First-principles data

We ran r2SCAN+rVV10 on a C atom (in C12H31N4W; bonded to 3 H and C; one of 6 alike) of reacted W(NtBu)2(NMe2)2 (turned into C12H31N4W (with H from the slab, on O)) on α-quartz SiO2(0001) surface at a geminal hydroxyl coverage of 9.7 nm⁻² (coverage 0.70 per nm²) (remark: other products may be lower) and found that its d(C–H) is 1.09 Å, its bonded C–C distance is 1.54 Å and its height above the topmost non-hydrogen atom of the adsorbate-free surface is 5.9 Å.